Relaxed structures from a DFT study of interstitial Pt inside the layer in free-standing monolayer 2H-MoTe2

They can include metastable forms and reference structures, such as a clean host or a free molecule. Learned potentials proposed many of the starting structures, and made any amorphous part.

A slab (Mo36PtTe72, charge +2, net moment 2 μB), relaxed in rev-vdW-DF2:
109
Lattice="21.2289 0 0 -10.6145 18.3848 0 0 0 20" pbc="T T F"
Te 17.706 2.296 8.131
Te -1.733 5.266 8.115
Te 15.922 5.287 8.083
Te 10.682 14.265 8.127
Te -8.721 17.32 8.092
Te 1.6 17.27 8.071
Te 3.559 2.04 8.195
Te 10.62 2.027 8.186
Te 0.015 2.06 8.247
Te 7.086 2.053 8.175
Te 1.786 5.13 8.189
Te 5.319 5.11 8.19
Te 8.858 5.102 8.198
Te 12.401 5.098 8.189
Te -3.528 8.234 8.196
Te 0.028 8.215 8.186
Te 3.555 8.172 8.176
Te 7.083 8.167 8.186
Te 10.608 8.161 8.175
Te 14.13 8.209 8.194
Te -5.31 11.247 8.174
Te -1.782 11.246 8.175
Te 1.763 11.223 8.182
Te 5.298 11.219 8.185
Te 8.849 11.228 8.201
Te 12.378 11.229 8.183
Te 3.451 14.248 8.164
Te -7.06 14.286 8.207
Te -3.55 14.291 8.175
Te -0.052 14.258 8.184
Te 7.054 14.275 8.193
Te 5.179 17.245 8.179
Te -5.283 17.364 8.182
Te -1.807 17.355 8.194
Te 14.214 1.976 8.287
Te 8.975 17.253 8.289
Mo 7.068 0.022 10
Pt 18.797 0.665 9.998
Mo 16.201 0.826 9.998
Mo 8.856 3.045 10
Mo 1.804 3.093 10
Mo 5.33 3.062 10
Mo 12.372 3.059 10
Mo -1.753 3.365 9.999
Mo 15.959 3.439 9.999
Mo 3.549 6.146 10
Mo 7.086 6.13 10
Mo 10.64 6.13 10
Mo 14.172 6.149 10
Mo -3.521 6.17 9.999
Mo 0.003 6.172 10
Mo -5.316 9.226 10
Mo -1.748 9.229 10
Mo 1.799 9.197 10
Mo 5.309 9.186 10
Mo 8.857 9.177 10
Mo 12.351 9.198 10
Mo -0.017 12.23 10
Mo 3.52 12.243 10
Mo 7.058 12.238 10
Mo 14.153 12.231 10
Mo -3.548 12.259 10
Mo 10.633 12.281 10
Mo 8.931 15.114 10
Mo 5.205 15.192 10
Mo -8.847 15.343 10
Mo -5.286 15.327 10.001
Mo -1.798 15.302 10
Mo 1.698 15.304 10
Mo 3.224 18.092 10
Mo -10.313 18.282 10
Mo -7.063 18.353 10
Mo -0.014 18.356 10
Te 14.215 1.976 11.711
Te 8.972 17.255 11.709
Te 3.558 2.041 11.806
Te 10.621 2.027 11.814
Te 0.014 2.06 11.752
Te 7.086 2.053 11.826
Te 1.785 5.13 11.812
Te 5.319 5.11 11.811
Te 8.858 5.102 11.803
Te 12.402 5.098 11.81
Te -3.529 8.233 11.804
Te 0.028 8.214 11.815
Te 3.555 8.172 11.825
Te 7.083 8.167 11.815
Te 10.608 8.16 11.826
Te 14.13 8.208 11.805
Te -5.31 11.247 11.827
Te -1.782 11.246 11.826
Te 1.763 11.223 11.819
Te 5.298 11.219 11.816
Te 8.849 11.228 11.8
Te 12.378 11.229 11.818
Te 3.451 14.249 11.836
Te -7.06 14.286 11.794
Te -3.55 14.291 11.826
Te -0.052 14.258 11.817
Te 7.054 14.275 11.807
Te 5.18 17.246 11.819
Te -5.283 17.364 11.819
Te -1.807 17.356 11.807
Te 17.706 2.296 11.865
Te -1.734 5.265 11.884
Te 15.923 5.286 11.915
Te 10.681 14.265 11.874
Te -8.721 17.32 11.909
Te 1.601 17.271 11.929

A slab (Mo36PtTe72, charge +1, net moment 1 μB), relaxed in rev-vdW-DF2:
109
Lattice="21.2289 0 0 -10.6145 18.3848 0 0 0 20" pbc="T T F"
Te 17.713 2.294 8.138
Te -1.729 5.258 8.122
Te 15.923 5.278 8.088
Te -8.723 17.327 8.109
Te 1.589 17.266 8.073
Te 3.564 2.042 8.198
Te 7.087 2.049 8.178
Te 10.62 2.025 8.187
Te 0.031 2.066 8.247
Te 1.789 5.134 8.187
Te 5.319 5.112 8.191
Te 8.858 5.103 8.201
Te 12.402 5.097 8.19
Te -3.526 8.226 8.196
Te 0.029 8.215 8.183
Te 3.555 8.178 8.182
Te 7.082 8.171 8.183
Te 10.609 8.165 8.18
Te 14.133 8.206 8.196
Te -5.31 11.241 8.175
Te -1.783 11.24 8.179
Te 1.76 11.227 8.176
Te 5.297 11.226 8.186
Te 8.845 11.234 8.207
Te 12.383 11.229 8.177
Te -0.061 14.249 8.175
Te -7.059 14.283 8.205
Te -3.553 14.284 8.174
Te 3.457 14.265 8.197
Te 7.054 14.273 8.171
Te 10.671 14.27 8.155
Te -1.81 17.346 8.198
Te 5.17 17.253 8.168
Te -5.281 17.357 8.178
Te 14.209 1.967 8.291
Te 8.955 17.263 8.283
Mo 7.065 0.014 10
Pt 18.784 0.658 10
Mo 16.197 0.817 10
Mo 8.858 3.044 10
Mo 1.813 3.104 10
Mo 5.337 3.066 10
Mo 12.371 3.059 10
Mo -1.735 3.355 10
Mo 15.952 3.427 10
Mo 3.551 6.148 10
Mo 7.085 6.135 10
Mo 10.643 6.129 10
Mo 14.172 6.148 10
Mo -3.524 6.167 10
Mo 0.01 6.182 10
Mo -5.312 9.221 10
Mo -1.747 9.221 10
Mo 1.792 9.207 10
Mo 5.315 9.19 10
Mo 8.851 9.176 10
Mo 12.357 9.204 10
Mo -0.017 12.23 10
Mo 3.51 12.231 10
Mo 14.155 12.228 10
Mo -3.551 12.255 10
Mo 7.052 12.257 10
Mo 10.647 12.265 10
Mo 8.882 15.136 10
Mo 5.262 15.216 10
Mo -8.826 15.343 10
Mo -5.285 15.32 10
Mo -1.801 15.286 10
Mo 1.656 15.308 10
Mo 3.225 18.077 10
Mo -10.35 18.286 10
Mo -7.043 18.349 10
Mo -0.02 18.354 10
Te 14.209 1.967 11.709
Te 8.955 17.263 11.717
Te 3.564 2.042 11.802
Te 7.087 2.049 11.822
Te 10.62 2.025 11.812
Te 0.031 2.066 11.753
Te 1.789 5.134 11.813
Te 5.319 5.112 11.809
Te 8.858 5.103 11.799
Te 12.402 5.097 11.81
Te -3.526 8.226 11.803
Te 0.029 8.215 11.816
Te 3.555 8.178 11.817
Te 7.082 8.171 11.816
Te 10.609 8.165 11.82
Te 14.132 8.206 11.804
Te -5.309 11.242 11.825
Te -1.783 11.24 11.821
Te 1.76 11.227 11.823
Te 5.297 11.226 11.813
Te 8.845 11.234 11.792
Te 12.383 11.229 11.823
Te -0.061 14.249 11.825
Te -7.059 14.283 11.795
Te -3.553 14.284 11.826
Te 3.457 14.265 11.803
Te 7.054 14.273 11.829
Te 10.671 14.27 11.845
Te -1.81 17.346 11.802
Te 5.17 17.253 11.832
Te -5.281 17.357 11.821
Te 17.713 2.294 11.862
Te -1.729 5.258 11.878
Te 15.923 5.279 11.912
Te -8.723 17.327 11.891
Te 1.589 17.266 11.927

A slab (Mo36PtTe72), relaxed in rev-vdW-DF2:
109
Lattice="21.2289 0 0 -10.6145 18.3848 0 0 0 20" pbc="T T F"
Te 17.722 2.313 8.139
Te -1.726 5.276 8.122
Te 15.924 5.288 8.09
Te -8.739 17.327 8.108
Te 1.608 17.266 8.077
Te 3.561 2.035 8.205
Te 7.089 2.045 8.18
Te 10.629 2.024 8.188
Te 0.034 2.068 8.246
Te 1.781 5.137 8.193
Te 5.316 5.108 8.192
Te 8.86 5.1 8.205
Te 12.408 5.097 8.191
Te -3.526 8.236 8.198
Te 0.025 8.23 8.178
Te 3.548 8.177 8.19
Te 7.082 8.166 8.185
Te 10.613 8.163 8.182
Te 14.135 8.213 8.197
Te -5.309 11.249 8.175
Te 1.753 11.23 8.172
Te 5.289 11.216 8.189
Te 8.852 11.23 8.218
Te 12.386 11.232 8.175
Te -1.784 11.25 8.181
Te 7.052 14.244 8.165
Te -7.065 14.289 8.214
Te -3.551 14.289 8.174
Te -0.055 14.253 8.177
Te 3.467 14.26 8.205
Te 10.66 14.275 8.152
Te 5.211 17.247 8.182
Te -1.801 17.347 8.203
Te -5.281 17.356 8.178
Te 14.219 1.965 8.292
Te 8.914 17.26 8.305
Mo 7.066 0.011 10
Pt 18.799 0.693 9.999
Mo 16.22 0.825 9.999
Mo 8.863 3.038 10
Mo 1.809 3.102 10
Mo 5.341 3.063 10
Mo 12.379 3.058 10
Mo -1.718 3.374 9.999
Mo 15.954 3.433 9.999
Mo 3.55 6.144 10
Mo 7.083 6.131 10
Mo 10.648 6.127 10
Mo -3.523 6.181 9.999
Mo 0.004 6.213 10
Mo 14.172 6.158 10
Mo -5.31 9.23 10
Mo -1.746 9.233 10
Mo 1.781 9.216 10
Mo 5.317 9.183 10.001
Mo 8.852 9.165 10.001
Mo 12.361 9.208 10
Mo -0.016 12.234 10.001
Mo 3.495 12.217 10.001
Mo 7.044 12.243 10.001
Mo 14.155 12.226 10.001
Mo -3.552 12.263 10.001
Mo 10.663 12.269 10.001
Mo 8.863 15.105 10
Mo 5.284 15.202 10
Mo -8.841 15.348 10
Mo -5.279 15.324 10.001
Mo -1.797 15.284 10.001
Mo 1.661 15.309 10
Mo 3.248 18.078 10
Mo -10.353 18.291 10
Mo -7.044 18.333 10
Mo -0.007 18.355 10
Te 14.22 1.965 11.706
Te 8.913 17.261 11.694
Te 3.56 2.035 11.795
Te 7.089 2.045 11.821
Te 10.63 2.024 11.812
Te 0.034 2.068 11.753
Te 1.781 5.137 11.807
Te 5.316 5.108 11.808
Te 8.86 5.1 11.796
Te 12.408 5.096 11.809
Te -3.526 8.236 11.802
Te 0.025 8.23 11.822
Te 3.548 8.177 11.811
Te 7.082 8.166 11.816
Te 10.614 8.163 11.818
Te 14.136 8.213 11.804
Te -5.309 11.249 11.826
Te -1.784 11.25 11.82
Te 1.753 11.23 11.829
Te 5.289 11.216 11.812
Te 8.852 11.23 11.783
Te 12.386 11.231 11.826
Te 7.052 14.244 11.835
Te -7.065 14.289 11.787
Te -3.551 14.289 11.828
Te -0.055 14.253 11.824
Te 3.468 14.26 11.796
Te 10.66 14.275 11.849
Te 5.212 17.248 11.817
Te -1.801 17.347 11.798
Te -5.281 17.356 11.823
Te 17.722 2.313 11.858
Te -1.726 5.275 11.877
Te 15.924 5.287 11.908
Te -8.739 17.327 11.893
Te 1.609 17.266 11.923

A slab (Mo36PtTe72, charge -1, net moment 1 μB), relaxed in rev-vdW-DF2:
109
Lattice="21.2289 0 0 -10.6145 18.3848 0 0 0 20" pbc="T T F"
Te -1.733 5.275 8.117
Te 15.923 5.287 8.087
Te -8.736 17.316 8.105
Te 1.607 17.259 8.079
Te 3.557 2.029 8.203
Te 7.087 2.041 8.181
Te 10.628 2.021 8.19
Te 17.729 2.28 8.16
Te 1.771 5.132 8.198
Te 5.311 5.104 8.196
Te 8.86 5.098 8.206
Te 12.408 5.1 8.191
Te -3.526 8.236 8.2
Te 0.022 8.231 8.179
Te 3.546 8.177 8.19
Te 7.08 8.166 8.187
Te 10.614 8.164 8.185
Te 14.136 8.214 8.194
Te -5.307 11.247 8.177
Te -1.784 11.25 8.178
Te 1.754 11.233 8.174
Te 5.291 11.224 8.193
Te 8.852 11.232 8.214
Te 12.39 11.23 8.174
Te -7.059 14.282 8.209
Te -3.55 14.286 8.174
Te -0.056 14.251 8.176
Te 3.472 14.269 8.203
Te 7.059 14.259 8.173
Te 10.663 14.271 8.161
Te -1.803 17.344 8.2
Te 5.225 17.267 8.185
Te -5.282 17.35 8.181
Te 14.21 1.95 8.302
Te 0.032 2.053 8.252
Te 8.93 17.255 8.263
Mo 7.067 0.006 10
Pt 18.855 0.705 9.999
Mo 16.212 0.86 10
Mo 8.859 3.035 10
Mo 1.811 3.091 10
Mo 5.336 3.056 10
Mo 12.371 3.065 10
Mo -1.712 3.39 10
Mo 15.943 3.455 10
Mo 3.545 6.145 10
Mo 7.082 6.129 10
Mo 10.647 6.128 10
Mo -3.521 6.184 10
Mo -0.008 6.217 10
Mo 14.169 6.169 10
Mo -5.312 9.229 10
Mo -1.747 9.239 10
Mo 1.78 9.218 10
Mo 5.314 9.185 10
Mo 8.851 9.169 10
Mo 12.366 9.209 10
Mo -0.021 12.233 10
Mo 3.493 12.226 10
Mo 7.052 12.246 10
Mo 14.158 12.225 10
Mo -3.549 12.261 10
Mo 10.666 12.256 10
Mo 8.874 15.127 10
Mo 5.281 15.21 10
Mo -8.823 15.338 10
Mo -5.279 15.315 10
Mo -1.798 15.282 10
Mo 1.656 15.3 10
Mo 3.231 18.082 10
Mo -10.348 18.264 10
Mo -7.045 18.329 10
Mo -0.016 18.349 10
Te 14.21 1.95 11.698
Te 0.032 2.053 11.747
Te 8.93 17.255 11.737
Te 3.557 2.029 11.797
Te 7.087 2.041 11.819
Te 10.628 2.021 11.811
Te 17.729 2.28 11.84
Te 1.771 5.132 11.801
Te 5.311 5.104 11.804
Te 8.86 5.098 11.794
Te 12.408 5.099 11.809
Te -3.526 8.235 11.8
Te 0.022 8.231 11.821
Te 3.546 8.177 11.81
Te 7.08 8.166 11.813
Te 10.614 8.164 11.815
Te 14.136 8.214 11.806
Te -5.307 11.247 11.824
Te -1.784 11.25 11.822
Te 1.754 11.233 11.826
Te 5.291 11.224 11.807
Te 8.852 11.232 11.786
Te 12.39 11.23 11.826
Te -7.059 14.282 11.792
Te -3.55 14.286 11.826
Te -0.056 14.251 11.825
Te 3.472 14.269 11.797
Te 7.059 14.259 11.826
Te 10.662 14.271 11.839
Te -1.803 17.344 11.8
Te 5.225 17.267 11.815
Te -5.282 17.35 11.82
Te -1.733 5.275 11.883
Te 15.923 5.286 11.913
Te -8.736 17.316 11.895
Te 1.607 17.259 11.921

A slab (Mo36PtTe72, charge -2, net moment 2 μB), relaxed in rev-vdW-DF2:
109
Lattice="21.2289 0 0 -10.6145 18.3848 0 0 0 20" pbc="T T F"
Te -1.732 5.276 8.106
Te 15.922 5.311 8.083
Te -8.743 17.318 8.104
Te 1.606 17.25 8.08
Te 3.553 2.028 8.203
Te 7.089 2.037 8.185
Te 10.633 2.003 8.193
Te 17.714 2.301 8.173
Te 1.767 5.13 8.203
Te 5.315 5.101 8.198
Te 8.873 5.089 8.205
Te 12.436 5.097 8.215
Te -3.532 8.241 8.215
Te 0.017 8.23 8.18
Te 3.546 8.172 8.188
Te 7.085 8.161 8.192
Te 10.622 8.162 8.188
Te 14.141 8.241 8.177
Te 1.748 11.226 8.177
Te 5.29 11.223 8.201
Te 8.858 11.229 8.211
Te 12.391 11.237 8.178
Te -5.307 11.262 8.172
Te -1.79 11.252 8.173
Te -7.064 14.289 8.208
Te -3.555 14.288 8.173
Te -0.058 14.251 8.187
Te 3.461 14.253 8.178
Te 7.057 14.256 8.182
Te 10.664 14.27 8.155
Te 5.223 17.248 8.223
Te -1.811 17.337 8.192
Te -5.288 17.351 8.182
Te 14.223 1.944 8.291
Te 0.022 2.052 8.253
Te 8.923 17.253 8.266
Mo 7.066 -0.002 10
Pt 18.846 0.708 9.998
Mo 16.202 0.882 9.999
Mo 8.864 3.029 10
Mo 12.381 3.033 10
Mo 1.806 3.087 10
Mo 5.333 3.051 10
Mo -1.707 3.402 9.999
Mo 15.916 3.483 10
Mo 3.547 6.143 10
Mo 7.091 6.119 10
Mo 10.649 6.127 10
Mo -3.513 6.175 10
Mo -0.017 6.219 10
Mo 14.207 6.232 10
Mo -1.744 9.25 10
Mo 1.779 9.209 10
Mo 5.311 9.177 10
Mo 8.858 9.171 10
Mo 12.376 9.214 10
Mo -5.33 9.256 10
Mo -0.03 12.224 10
Mo 3.481 12.23 10
Mo 7.064 12.238 10
Mo 14.161 12.236 10
Mo -3.55 12.265 10
Mo 10.666 12.26 10
Mo 8.889 15.124 10
Mo 5.244 15.155 10
Mo -8.829 15.341 10
Mo -5.283 15.316 10
Mo -1.812 15.288 10
Mo 1.675 15.289 10
Mo 3.21 18.103 10
Mo -10.349 18.265 10
Mo -7.051 18.327 10
Mo -0.031 18.315 10
Te 14.224 1.944 11.708
Te 0.022 2.052 11.746
Te 8.922 17.254 11.733
Te 3.552 2.028 11.797
Te 7.089 2.038 11.815
Te 10.634 2.003 11.808
Te 17.714 2.301 11.825
Te 1.767 5.13 11.797
Te 5.315 5.101 11.801
Te 8.873 5.089 11.795
Te 12.436 5.097 11.785
Te -3.531 8.241 11.786
Te 0.017 8.23 11.82
Te 3.546 8.172 11.812
Te 7.085 8.161 11.808
Te 10.622 8.161 11.812
Te 14.141 8.241 11.823
Te 1.748 11.226 11.823
Te 5.29 11.223 11.799
Te 8.858 11.229 11.789
Te 12.391 11.237 11.822
Te -5.307 11.262 11.828
Te -1.79 11.252 11.827
Te -7.064 14.289 11.792
Te -3.555 14.288 11.827
Te -0.058 14.251 11.813
Te 3.461 14.253 11.821
Te 7.057 14.256 11.817
Te 10.663 14.271 11.844
Te 5.223 17.248 11.776
Te -1.811 17.337 11.808
Te -5.288 17.351 11.818
Te -1.732 5.276 11.894
Te 15.922 5.311 11.917
Te -8.743 17.318 11.896
Te 1.606 17.25 11.92
